the gas-phase dissociative electron attachment e⁻ + ZrH3 → ZrH2⁻ + H was studied in B2GP-PLYP-D3(BJ)//ωB97X-D3(BJ) (remark: not checked against measurements; spin-contaminated), where its thermochemical threshold at 0 K equals 2.47 eV.

Within r2SCAN ΔSCF on r2SCAN+rVV10 geometries, a C atom (bonded to 3 H and Al) of intact adsorbed AlMeCl2 on clean (110) surface of RuAl (1.00 nm⁻² coverage) (remark: not checked against measurements; at best metastable, as a reacted form is lower) is found to have a core-level C 1s binding-energy shift (relative to C bonded to 3 H and Al in gaseous AlMeCl2, after adding the adsorbate-free surface's work function) of -2.67 eV, an initial-state part of the C 1s shift (relative to C bonded to 3 H and Al in gaseous AlMeCl2, after adding the adsorbate-free surface's work function) of -0.58 eV and a final-state (screening) part of the C 1s shift (relative to C bonded to 3 H and Al in gaseous AlMeCl2, after adding the adsorbate-free surface's work function) of -2.09 eV.

Within rev-vdW-DF2//r2SCAN+rVV10, the reaction C4H12NSi* + H2 → C4H13NSi + H* at a full inhibitor layer of bis(dimethylamino)dimethylsilane (bound by SiMe2(NMe2)2 + H* → SiC4H12N* + C2H7N; 1.7 per nm²) on a-HfO2 (6.7 OH/nm²) (simulation cell cross-section 1.19 nm²) (remark: r2SCAN+rVV10 missed its lab check on layers' densities and losses; one patch of a glass that a learned potential made) is found to have a reaction energy between isolated reactants and isolated products of 1.90 eV.

Within harmonic transition-state theory on rev-vdW-DF2, SiCl2F2* → SiCl2F* + F* on the Si/Ti-terminated C54-TiSi2(131) surface (lattice parameters a < b < c) (remark: this method missed its lab check on barriers; DFT didn't follow the whole path) is found to have a log10 of the forward rate constant in s⁻¹ at 200 °C of 9.5, a log10 of the forward rate constant in s⁻¹ at 300 °C of 10.0, a log10 of the forward rate constant in s⁻¹ at 400 °C of 10.4, a log₁₀(k_−1/s⁻¹), reverse step, per site with θ = 1 for each reacting adsorbate, T = 300 °C of -8.0 and a log10 of the reactive sticking probability at 300 °C of -1.0.

Within r2SCAN, an O atom (neighbours Ga at 1.84 Å (which has 5 O), Ga at 2.09 Å (6 O), In at 2.20 Å (5 O), Ga at 2.25 Å (4 O); 2.43 Å from the defect) at an O vacancy (charge 0; the missing O was bonded to 3 Ga; nearest metals Ga at 1.5 Å, Ga at 1.7 Å, Ga at 2.3 Å, Ga at 3.1 Å and Zn at 3.1 Å) in amorphous InGaZnO_x (In/Ga/Zn molar ratio 1/4/1) (remark: such values missed their lab check; a learned potential made the glass) is found to have a ¹⁷O quadrupole coupling constant (C_Q) of 2.61 MHz and an EFG asymmetry parameter η of 0.20.

Within B2GP-PLYP-D3(BJ)//ωB97X-D3(BJ), gaseous Ga(MeCp)Me2 (name: dimethyl(methylcyclopentadienyl)gallium) (remark: not checked against measurements) is found to have a vertical IP of 8.09 eV, an AIE of 7.45 eV, an adiabatic electron affinity E_ea of 0.11 eV and a VDE of the anion of 1.12 eV.

An O atom (bonded to 1 In and 2 Ga; 3.47 Å from the defect) at interstitial H (charge -1; as H on metal; nearest metals Ga at 1.7 Å, Ga at 1.8 Å, Ga at 2.3 Å, Ga at 2.8 Å and In at 3.3 Å) in amorphous indium-gallium oxide (1:5 In:Ga) was studied in r2SCAN (remark: not checked against measurements; a learned potential made the glass; usually not the lowest form at this charge; without the cell's charged background, about 0.2 eV higher per unit of positive charge; with the core hole its sign may differ), where its initial-state O 1s binding energy relative to the average for oxygen in the defect-free film equals -0.68 eV and its O 1s binding energy shift without final-state effects, relative to the same atom in the absence of the defect equals 0.04 eV.

Within r2SCAN-D4//ωB97X-D3(BJ), the dissociation of gaseous SiF3(NCO) into SiF3 and NCO (remark: not checked against measurements) is found to have a bond dissociation energy (BDE) at 0 K of 5.27 eV.